According to r2SCAN+U, SrCaMnTiO₆ (space group P2₁) has an average Bader volume of Sr of 14.8 Å³, an average Bader volume of Ca of 11.4 Å³, an average Bader volume of Mn of 6.5 Å³, an average Bader volume of Ti of 6.7 Å³ and an average Bader volume of O of 12.0 Å³.
At the r2SCAN level, the Mg-Zr compound Mg₅Zr (space group P4/mmm) shows an average Bader volume of Mg of 18.9 Å³ and an average Bader volume of Zr of 39.4 Å³.